Q: What does DFT (PBEsol) give for Nb5P6 in P63/mcm?
A: The V/N is 16.4 A^3/atom.

Q: What does DFT (PBE) give for Ga2NP in P-4m2 ([100] axis strained by -3.6%, remaining dimensions unchanged)?
A: The softest optical mode frequency at q = 0 (negative if unstable) is 125.5 1/cm.